First-principles data

[DFT (r2SCAN)] GaGeLi (P63mc, no. 186): plasmonic FOM (−Re ε/Im ε) at 250 nm = 1.08, optical reflectance for 250 nm light = 68 %, luminous transmittance in daylight (10 nm film) = 13 %